Calculated properties

MgH₁₂TeO₉ (R3) by r²SCAN → E_f -1.26 eV/atom
LaSrN (P4/nmm) by SevenNet-0 (machine-learned potential) (remark: doubtful: it relaxed to a cell whose proportions differ from the given one's by over 8%) → E_f -0.80 eV/atom
In₂AsP (Imma) by GGA-PBEsol → E_f -0.05 eV/atom
Pb₂HfSrO₆ (P4mm) by SevenNet-l3i5 (machine-learned potential) → E_f -2.11 eV/atom
As₄SeS₂ (R3̄m) by rVV10 → E_f -0.10 eV/atom
Ge₅STe₄ (R3̄m) by SevenNet-l3i5 (machine-learned potential) → E_f -0.09 eV/atom
SnZr₂ (I4/mcm) by PET-MAD-S 1.6 (machine-learned potential) → E_f -0.50 eV/atom
Pt₄Co₂Fe₃Mn (Pmm2) by PET-OMat-S (machine-learned potential) → E_f -0.13 eV/atom